We ran PET-MAD-S 1.6 (machine-learned potential) on In2GaAl2As5 (R3m) (remark: without LO-TO splitting) and found that its top optical phonon is 378 cm-1.